Computed values

r²SCAN gives orthorhombic SrNi₅Sn₃ intermetallic (No. 63) a bare Drude plasma energy of 2.88 eV, a lowest bare plasma energy over all polarisations of 2.38 eV, a position of the lowest plasmon resonance of 13.93 eV, a plasmonic figure of merit −ε′/ε″ at 633 nm of 0.36, a solar absorptance of an opaque sample of 41 % and a T_lum (film thickness 10 nm) of 35 %.
r²SCAN gives orthorhombic yttrium scandium sulfide (YScS₃) (No. 62) a B0 of 81 GPa.
HSE gives tetragonal sodium copper chloride (Na₆CuCl₈) (No. 139) a calculated VBM–CBM gap of 2.48 eV.
r²SCAN gives orthorhombic lanthanum nickel nitride (La₂NiN₃) (No. 71) a mean Bader basin volume V_Bader of La of 18.5 Å³, a mean Bader basin volume V_Bader of Ni of 11.8 Å³ and a mean Bader basin volume V_Bader of N of 13.2 Å³.
r²SCAN gives hexagonal Pd₂CuZn₃Ga₃ intermetallic (No. 189) a V/N of 14.4 Å³/atom.
r²SCAN predicts that monoclinic Ca₃Zn₄Al₇ intermetallic (No. 12) has a B0 of 66 GPa.
r2SCAN+U predicts that triclinic barium lanthanum cobalt oxide (BaLa₄Co₅O₁₅) (No. 2) has a NN Co–O separation of 1.84 Å, a NN La–O separation of 2.43 Å and a NN Ba–O separation of 2.64 Å.
r2SCAN+rVV10 predicts that monoclinic C₁₀H₁₇Br₂N₃ (No. 4) has a pressure coefficient of the band gap dE_g/dP of -49.3 meV/GPa, a calculated volumetric deformation potential of the energy gap of 0.61 eV, a calculated dE_g^dir/d ln V of 0.39 eV and a bulk modulus of 12.3 GPa.
r²SCAN gives orthorhombic Ni₂InSn intermetallic (No. 59) a V/N of 17.1 Å³/atom.
r2SCAN+rVV10 gives monoclinic Tl₂Sr(TeO₃)₂ (No. 12) a m*_DOS,h of 1.3 m_e, a Nv at 300 K of 3.9e+19 cm^-3 and a valence-band separation Ev1 − Ev2 of 0.54 eV.
r2SCAN+U predicts that 3R-AgNiO₂ (No. 166) has a calculated VBM–CBM gap of 0.00 eV.
r²SCAN gives tetragonal TaIrAl intermetallic (No. 107) an unsigned quadrupole coupling constant (QCC) of Al of 4.12 MHz and a highest pure quadrupole resonance frequency of aluminum of 1.24 MHz.